Simulation summary

Calculations on the electron-attachment-induced fragmentation of vapor-phase InFBr2 into InBr2⁻ and neutral F with B2GP-PLYP-D3(BJ)//ωB97X-D3(BJ) (remark: not checked against measurements) yield a thermodynamic threshold (T = 0 K) of 1.06 eV.
With B2GP-PLYP-D3(BJ)//ωB97X-D3(BJ), we obtain for the gas-phase dissociative ionization e⁻ + InMe2I → InMeI⁺ + CH3 + 2 e⁻ (remark: not checked against measurements) a thermodynamic threshold (T = 0 K) of 9.15 eV.
Calculations on the electron-attachment-induced cleavage of vapor-phase IrOI into neutral IrI and the atomic oxygen anion with CCSD(T)//ωB97X-D3(BJ) (remark: not checked against measurements; some of this molecule's thresholds have a large triples correction; a ground state's spin is unsure) yield a thermodynamic threshold (T = 0 K) of 3.66 eV.
With PBE0-D3(BJ)//ωB97X-D3(BJ), we obtain for the gas-phase dissociative ionization e⁻ + IrCp(N2) → Ir(N2) + Cp⁺ + 2 e⁻ (remark: not checked against measurements) a thermodynamic threshold (T = 0 K) of 11.79 eV.
Calculations on the gas-phase dissociative ionization e⁻ + InHF → InF⁺ + H + 2 e⁻ with PBE0-D3(BJ)//ωB97X-D3(BJ) (remark: not checked against measurements) yield a thermodynamic threshold (T = 0 K) of 10.61 eV.
Calculations on dissociative ionization of gaseous CaS by electron impact to form Ca⁺ + S + 2 e⁻ with B2GP-PLYP-D3(BJ)//ωB97X-D3(BJ) (remark: not checked against measurements) yield a thermodynamic threshold (T = 0 K) of 9.21 eV.
Calculations on the gas-phase dissociative electron attachment e⁻ + HfCl4(NCMe) → HfCl3(NCMe)⁻ + Cl (NCMe: acetonitrile) with PBE0-D3(BJ)//ωB97X-D3(BJ) (remark: not checked against measurements) yield a thermodynamic threshold (T = 0 K) of 2.95 eV.
Calculations on the gas-phase reaction e + TiF4(AsH3) → TiF3(AsH3) + F⁺ + 2e with ωB97M-V//ωB97X-D3(BJ) (remark: not checked against measurements) yield a thermodynamic threshold (T = 0 K) of 22.82 eV.
With B2GP-PLYP-D3(BJ)//ωB97X-D3(BJ), we obtain for gas-phase SiCl⁺ production via e⁻ + Si(SiCl3)Cl → SiCl⁺ + SiCl3 + 2e⁻ (remark: not checked against measurements) a thermodynamic threshold (T = 0 K) of 9.81 eV.
With r²SCAN-D4//ωB97X-D3(BJ), we obtain for the gas-phase ion-pair dissociation e⁻ + TiHCl3 → TiCl3⁺ + H⁻ + e⁻ (remark: not checked against measurements) a thermodynamic threshold (T = 0 K) of 10.25 eV.
Calculations on the gas-phase dissociative electron attachment e⁻ + GaF(OH)2 → Ga(OH)2⁻ + F with PBE0-D3(BJ)//ωB97X-D3(BJ) (remark: not checked against measurements) yield a thermodynamic threshold (T = 0 K) of 3.22 eV.
Calculations on the electron-attachment-induced fragmentation of vapor-phase C6HF5 into C6F5⁻ and neutral H (parent molecule: pentafluorobenzene) with PBE0-D3(BJ)//ωB97X-D3(BJ) (remark: not checked against measurements) yield a thermodynamic threshold (T = 0 K) of 1.92 eV.
With PBE0-D3(BJ)//ωB97X-D3(BJ), we obtain for the gas-phase ion-pair formation e⁻ + SnEt → Sn⁻ + C2H5⁺ + e⁻ (remark: not checked against measurements) a thermodynamic threshold (T = 0 K) of 8.91 eV.
With ωB97M-V//ωB97X-D3(BJ), we obtain for the dipolar dissociation (DD) channel e⁻ + P(OH)3 → [OH]⁻ + [P(OH)2]⁺ + e⁻ (gas phase) (remark: not checked against measurements) a thermodynamic threshold (T = 0 K) of 9.82 eV.
Calculations on the gas-phase dissociative ionization e⁻ + BH2(CF3) → BH(CF3) + H⁺ + 2 e⁻ with ωB97M-V//ωB97X-D3(BJ) (remark: not checked against measurements) yield a thermodynamic threshold (T = 0 K) of 18.06 eV.
Calculations on the gas-phase dissociative electron attachment e⁻ + Ti(NMe2)(OH)3 → Ti(OH)3 + NMe2⁻ with PBE0-D3(BJ)//ωB97X-D3(BJ) (remark: not checked against measurements) yield a thermodynamic threshold (T = 0 K) of 2.52 eV.